Simulation summary

According to PBE0-D3(BJ)//ωB97X-D3(BJ), the gas-phase dissociation CdMe → Cd + CH3 (remark: not checked against measurements) has a bond cleavage energy at 0 K of 0.46 eV. At the LAK on r2SCAN geometries level, a Zn atom (bonded to 5 O at 2.06 to 2.15 Å) in amorphous oxide with a metal composition of In:Ga:Zn = 1:1:2 (sample 3, generated by quenching, no defect introduced) (remark: such values missed their lab check; a learned potential made the glass) shows a C_Q (e²qQ/h) of ⁶⁷Zn of 12.4 MHz.